Calculated properties

According to ωB97X-D3(BJ), gaseous SnH3Cl⁺ (doublet, cation of: chlorotrihydridotin) has a center-to-ligand d_min(Sn–H) of 1.672 angstrom, a longest Sn–H distance from the central atom to a ligand of 1.834 angstrom, an interatomic distance d(Sn-Cl) of 2.353 angstrom, a narrowest Cl–Sn–H angle of 60 °, a widest Cl–Sn–H angle of 111 ° and a smallest hydrogen–tin–hydrogen angle of 111 °.
At the r2SCAN+rVV10 level, a Hf atom (in HfI3; bonded to 3 I, and to Cl of the surface) of reacted HfI4 (split into ClHfI3 (with Cl from the slab, with no bond to the surface) and I (on Si)) on Cl-terminated Si(100)-(2×1) (one Cl per dimer atom) (coverage 0.85 per nm²) (remark: other products may be lower) shows a Hf-I bond distance of 2.66 angstrom, an interatomic distance of the Hf-Cl bond (adsorbate to substrate) of 2.30 angstrom and a vertical position with respect to the top non-H surface atom prior to adsorption of 4.0 angstrom.
According to ωB97M-V/SMD//B3LYP-D4, NH3-mediated Si–O bond scission in the SiO2 model cluster SiF3-OSiH3 in water (3 further explicit waters, etchant at 1 mol/L, associative path) (remark: this method missed its lab check) has a reactant complex (RC) electronic energy relative to infinitely separated reactants of -28.6 kJ/mol, an electronic energy of the first intermediate (adduct) relative to the separated reactants of -52.3 kJ/mol, a TS2 electronic energy referenced to the free reactants (Si-N bond-forming step) of -22.3 kJ/mol, a relative electronic energy of the second intermediate (adduct, separated reactants set to zero) of -98.3 kJ/mol, a ΔE_el for separated reactants → TS3 (2 H transferred) of -52.5 kJ/mol and an electronic energy change from the isolated reactants to intermediate 3 (adduct) of -76.1 kJ/mol.
At the ωB97M-V//ωB97X-D3(BJ) level, the reaction HOI⁺(g) → OH⁺(g) + I(g) (remark: not checked against measurements) shows a dissociation energy at 0 K of 5.24 eV.
According to RPBE//r2SCAN+rVV10, the reaction Zr* + 4 F* + H(Me2amd)(g) → Zr vacancy + ZrF3(Me2amd)(g) + HF(g) (Me2amd = N,N'-dimethylacetamidinate) at a top Zr atom (originally bonded to 6 F) on β-ZrF4(-111) surface (1.80 nm² cell) (remark: r2SCAN+rVV10 missed its lab check on which materials etch) has a net reaction energy per atom removed of 1.08 eV.
At the r2SCAN ΔSCF on r2SCAN+rVV10 geometries level, a C atom (in C7H12HfN; bonded to H, 2 C and Hf; one of 5 alike) of the adsorbed product of the step O-Hf(C5H5)(NMe2)2* + H2 → O-HfH(C5H5)(NMe2)* + HNMe2 (earlier: HfCp(NMe2)3 binds at O-H and loses NMe2 as HNMe2) on α-cristobalite SiO2 (101) with silanol number α_OH = 4.9 nm⁻² (single silanols) (coverage 0.61 per nm²) (remark: not checked against measurements; the product may have lower forms) shows a C 1s BE shift from gas-phase CpHf(NMe2)3 (reference atom: C bonded to H, 2 C and Hf) of 0.41 eV, an initial-state part of the C 1s shift (relative to C bonded to H, 2 C and Hf in gaseous HfCp(NMe2)3) of 0.83 eV and a final-state (screening) part of the C 1s shift (relative to C bonded to H, 2 C and Hf in gaseous HfCp(NMe2)3) of -0.42 eV.
At the HSE06 on r2SCAN geometries level, an O atom (bonded to 3 In; to 3 In and 1 Ga without the defect; 2.68 Å from the defect) at an O vacancy (charge +2; the missing O was bonded to 4 In; nearest metals In at 2.4 Å, In at 2.5 Å, In at 2.6 Å, In at 3.1 Å and In at 3.2 Å) in amorphous oxide of In and Ga in the atomic ratio 3:1 (remark: such values missed their lab check; a learned potential made the glass; includes a lasting rearrangement of the glass) shows a ¹⁷O quadrupolar coupling constant C_Q of 3.60 MHz.
According to PBE0-D3(BJ)//ωB97X-D3(BJ), dissociative electron ionisation of an isolated GaH2Cl molecule giving neutral GaH2, Cl⁺ and 2 outgoing electrons (remark: not checked against measurements) has a 0 K thermochemical threshold energy of 17.48 eV.
According to harmonic transition-state theory on r2SCAN+rVV10//rev-vdW-DF2, the reaction Al(C2H5)3Cl* + Rh(PF3)2* → Al(C2H5)2Cl* + Rh(C2H5)(PF3)2* on the Al/Rh-terminated RhAl(110) surface (remark: the same calculation in rev-vdW-DF2 missed its lab check on barriers; only an estimate, as no saddle converged; further bonds break past the saddle) has a 200 °C forward rate constant per site at unit coverages, log10(k/s⁻¹) of 0.8, a 300 °C forward rate constant per site at unit coverages, log10(k/s⁻¹) of 2.8, a 400 °C forward rate constant per site at unit coverages, log10(k/s⁻¹) of 4.2 and a 300 °C reverse rate constant per site at unit coverages, log10(k/s⁻¹) of -0.6.
According to DFT-r2SCAN, an O atom (bonded to 2 In and 1 Ga; 2.71 Å from the defect) at an O vacancy (charge +2; the missing O was bonded to 2 In and 1 Zn; nearest metals In at 2.2 Å, Ga at 2.4 Å, Zn at 2.7 Å, Ga at 3.0 Å and In at 3.0 Å) in InGaZnO4 (amorphous) (remark: not checked against measurements; a learned potential made the glass; without the cell's charged background, about 0.2 eV higher per unit of positive charge; with the core hole its sign may differ) has an initial-state O 1s core-level shift (CLS) from the mean O binding energy in the defect-free film of 0.39 eV and a change in the atom's initial-state O 1s binding energy on introducing the defect of 0.28 eV.
According to ωB97M-V//ωB97X-D3(BJ), the gas-phase ion-pair formation e⁻ + InMe(Me-amd) → InMe⁺ + Me-amd⁻ + e⁻ (Me-amd: N,N'-dimethylacetamidinato) (remark: not checked against measurements) has a 0 K thermochemical threshold energy of 7.66 eV.
According to binary-encounter-Bethe (BEB) theory on Hartree-Fock orbitals with an ωB97M-V threshold, gaseous GaCpMe (name: (cyclopentadienyl)(methyl)gallium) (remark: not checked against measurements) has a peak total electron-impact ionisation cross-section of 17.3 Å² and an electron energy at the peak of the ionisation cross section of 71 eV.
According to transition-state theory on optB88-vdW//r2SCAN+rVV10, the reaction MoO2Br2 → MoO2Br* + Br* at a full inhibitor layer of acetylacetone (enol) (bound by Hacac → C5H7O2* + ½ H2; 3.3 per nm²) on clean Mo(110) (1.54 nm² cell, gas at 10 Pa) (remark: not checked against measurements; from a constrained structure, not a true saddle; the adsorbed precursor is ionized, so this holds only at about one per cell; the inhibitors move aside, over an unknown barrier; the top may be a constrained point on the way into the layer; with estimated vibrations) has a log10 of the rate constant from the adsorbed state in s⁻¹ at 400 °C of -5.3.
At the r2SCAN+rVV10//PBE0-D3(BJ) level, the gas-phase reaction Al(C2H5)3 → AlH(C2H5)2 + C2H4 (remark: the same calculation in ωB97M-V missed its lab check) shows a reaction enthalpy Δ_rH at T = 298 K of 128.5 kJ/mol.
According to HSE06 on r2SCAN+rVV10 geometries, a vacuum-separated Hf0.5Zr0.5O2 (110) slab containing 2 cation planes and constructed from the tetragonal structure (space group P42/nmc) (indexed on a 3.6 × 3.6 × 5.2 Å cell, Hf and Zr in alternate planes, with 2 × (O replaced by 2 F) on each face per 26 Å² cell) (remark: not checked against measurements) has a bulk energy difference ΔE, parent phase minus monoclinic (P21/c) phase of 124.8 meV per cation.
According to RPBE//r2SCAN+rVV10, the reaction InCl3(PMe3)* + PMe3(g) → InCl3(PMe3)2* at a top In atom (originally bonded to 5 O) on bare (111) facet of bixbyite-structured In2O3 (1.78 nm² cell) (remark: not checked against measurements; a state may be metastable) has a reaction energy ΔE for taking up the ligand of 0.37 eV.
At the CCSD(T)//ωB97X-D3(BJ) level, the gas-phase dissociative electron attachment e⁻ + GeMeF2 → GeMeF⁻ + F (remark: not checked against measurements) shows a 0 K thermochemical threshold energy of 3.24 eV.
At the r2SCAN ΔSCF on r2SCAN+rVV10 geometries level, a surface Si atom (bonded to 3 Co and 3 Si, and to Cl of the adsorbate; 0.1 Å below the adsorbate-free surface's top heavy atom) beside reacted SiMe2Cl2 (split into C2H6ClSi (on Co) and Cl (on Co and Si)) on CoSi2(111) (bare, Si-Co-Si termination) (coverage 0.91 per nm²) (remark: its lab check passed, but had no case like this; other products may be lower) shows an E_B(Si 2p3/2) (E_F = 0, calibrated to one experimental line) of 99.51 eV, an E_B(Si 2p3/2) − E_B(substrate Si 2p3/2) of 0.12 eV, a Si 2p3/2 BE shift from the substrate line (initial-state part only) of 0.24 eV and a core-hole screening contribution to the Si 2p3/2 BE shift relative to the substrate signal of -0.12 eV.
At the DFT-r2SCAN level, scandium-doped wurtzite AlN (12.5% of cation sites) (stress-free, one quasi-random Al42Sc6N48 cell) (remark: the same calculation in HSE06 missed its lab check) shows a computed band gap (counting any defect levels) of 4.6 eV.
According to RPBE, diffusion of the interstitial C along the (112)[1-10] symmetric tilt grain boundary in C11b WSi2 (remark: not checked against measurements) has a defect segregation energy with respect to bulk WSi2 (negative = bound) of -2.08 eV.
According to CCSD(T) with measured sublimation enthalpies and rev-vdW-DF2's formation energy of the solid, the reaction 2 RuCl4(g) + 3 SiHCl3(g) + 7 H2(g) → Ru2Si3(s) + 17 HCl(g) has an enthalpy of reaction at 298 K of -2.57 eV.
At the DFT-HSE06 level, zinc-site ruthenium in ZnO (charge +3, spin 1/2, about Cs symmetry, nucleus: Zn with 4 O at 1.96 to 2.08 Å, 3.42 Å from the atom with the most spin) shows an eQV_zz/h (⁶⁷Zn) of 14.7 MHz, an asymmetry parameter of the electric-field-gradient (EFG) tensor of 0.18, a Voronoi spin population of the atom of 0.006 electrons, a l = 0 projected spin population in the atom's PAW sphere of 0.001 electrons, a site-projected net spin of p character (PAW sphere) of 0.003 electrons and an atomic d spin population ρ_d (PAW sphere) of 0.002 electrons.
According to r2SCAN-D4//ωB97X-D3(BJ), the gas-phase dissociative ionization e⁻ + AlMe(OMe)2 → Al(OMe)2 + CH3⁺ + 2 e⁻ (remark: not checked against measurements) has a 0 K thermochemical threshold energy of 13.47 eV.
According to r2SCAN ΔSCF, an O atom (of a hydroxyl; neighbours Zn at 1.98 Å (which has 5 O), Ga at 2.02 Å (5 O); H at 0.964 Å; 0.96 Å from the defect) at interstitial H (charge -1; as a hydroxyl; nearest metals Zn at 2.5 Å, Ga at 2.5 Å, In at 2.6 Å, Zn at 2.6 Å and Zn at 2.9 Å) in amorphous phase of In-Ga-Zn-O with 1:3:6 cation stoichiometry (remark: a learned potential made the glass; metals trap two of the electrons, and in HSE06 such forms are almost never as stable as charge +1; includes a lasting rearrangement of the glass; without the cell's charged background, about 0.2 eV higher per unit of positive charge) has an O 1s core-level binding energy shift relative to the O average in the defect-free film of 0.55 eV.
According to r2SCAN with half a core hole, an O atom (neighbours Ga at 1.78 Å (which has 4 O), Ga at 1.91 Å (5 O), In at 2.15 Å (6 O)) in amorphous phase of In-Ga-Zn-O with 2:1:2 cation stoichiometry (defect-free, quenched sample 4, 1 eV broadening, energy scale calibrated to ZnO's measured peak) (remark: not checked against measurements; a learned potential made the glass) has an oxygen K-edge photoabsorption cross section at peak 1 of 3 of 0.97 Mb, a peak absorption cross section at the oxygen K edge (2nd peak out of 3) of 1.03 Mb and an O K-edge XANES peak cross-section (peak 3 of 3) of 0.96 Mb.
At the r2SCAN+rVV10 level, atomic Cl adsorbed on hydroxylated β-Ga2O3(010), with 5.8 terminal OH and 5.8 bridging OH per nm² (coverage 0.73 per nm²) shows a surface distortion energy of 0.44 eV, an adsorbate-surface interaction energy E_int at the adsorbed geometry of -1.44 eV, a dispersion component of the adsorption energy from the nonlocal correlation functional of -0.18 eV, a change in zero-point energy upon adsorption of 0.03 eV and a maximum harmonic frequency of the adsorbate of 192 1/cm.
At the B3LYP-D4/C-PCM with no outer waters level, the aqueous species Ga(C3H10N2)(H2O)4³⁺ (octahedral, singlet, ligand bound by 2 amine N; ligand, in any protonation state: 1,3-diaminopropane) shows a highest vibrational wavenumber in the harmonic approximation of 3792 1/cm.
At the ωB97X-D3(BJ) level, the product complex of the gas-phase reaction Hf(CH3O)3Cp + HOSiH2OSiH2OH → Hf(OSiH2OSiH2OH)(CH3O)2Cp + CH3OH (singlet; path: direct proton transfer from the second OH; second reactant: a molecular model of a pair of neighbouring silanols; surface modeled: silica) shows a d(Hf–O) for the bond formed by the reaction of 2.00 angstrom, a Mayer bond index of the Hf-O bond that the reaction creates of 0.88, a bond distance d_H–O of the shorter bond created by the reaction of 0.98 angstrom, a Mayer BO of the shorter H-O bond created by the reaction of 0.91, a H–O distance for the longer bond formed in the reaction of 1.00 angstrom and a Mayer bond order of the longer H-O bond formed in the reaction of 0.84.
At the transition-state theory on r2SCAN+rVV10 level, one triplet O2 molecule in amorphous phase of Si4O5N2 (remark: not checked against measurements; a learned potential made the glass; the search can miss sites where the gas takes an electron or reacts; uncertain by an order of magnitude or more; a real film may be far more permeable) shows a log10 of the permeability coefficient in mol/(m·s·Pa) at infinite dilution and 25 °C, median over 5 simulation cells of -36.6, a log10 of the permeability coefficient in mol/(m·s·Pa) at infinite dilution and 200 °C, median over 5 simulation cells of -28.7, a log10 of the permeability coefficient in mol/(m·s·Pa) at infinite dilution and 400 °C, median over 5 simulation cells of -24.7 and a log10 of the permeability coefficient in mol/(m·s·Pa) at infinite dilution and 900 °C, median over 5 simulation cells of -20.4.
According to DFT-PBEsol, ZrSi in the amorphous state (melt-quenched) (remark: a learned potential made the glass) has a density of states at the Fermi level of 0.54 states/(eV atom) and an energy above the Cmcm crystal of 0.337 eV/atom.
At the ωB97M-V/SMD//B3LYP-D4 level, the aqueous cleavage of the Si-N bond of Si(NHSiH3)(NH2)2-NHSiH3 (a cluster model of silicon nitride) by HF2⁻ (3 further explicit waters, etchant at 1 mol/L, associative path) (remark: this method missed its lab check; probably overstates the barrier, as another protonated group would leave first; ωB97M-V's Si-N barriers are far below those from measured etch rates) shows an overall free-energy barrier ΔG‡ (25 °C, largest climb from the reactants or any earlier minimum) of 66.1 kJ/mol, a log10 of the reaction rate per bond in 1/s from the Eyring equation at 25 °C with 1 M etchant of 1.2 and a log10 of the bimolecular Eyring rate constant per bond (L mol⁻¹ s⁻¹, 25 °C, dilute limit) of 5.7.
According to RPBE, a single Cu adatom on the Cu(110) surface (remark: the same calculation in r2SCAN+rVV10 missed its lab check on metal adatoms) has an adatom binding energy relative to the free atom (negative = bound) of -2.754 eV.